Calculated properties

When the band of the bend of OH bonded to Si (mixed with the Si-O stretch of OH bonded to Si; motion of the slab's own bonds; the higher in wavenumber of 2 such; 2 modes per cell) at the reacting site before the step O-SiMe3* + ZrCl4 → O-ZrCl3* + SiMe3Cl (earlier: SiMe3(NMe2) binds at O-H and loses NMe2 as HNMe2) on α-cristobalite SiO2(101) with 4.9 single silanols per nm² (1.6 nm² cell) is calculated with r2SCAN+rVV10 (remark: such values missed their lab check in r2SCAN+rVV10), the lowest harmonic frequency in the band is 964 1/cm and the harmonic wavenumber of the highest mode in the band is 984 1/cm.